{"compound": "anosovite-type tantalum(V) nitride", "system": "Pt_i", "method": "r2SCAN", "d_NN(Pt–N) at q = +4 [Å]": 2.10, "d_NN(Pt–N) at q = +2 [Å]": 2.12, "d_NN(Pt–N) at q = 0 [Å]": 2.10}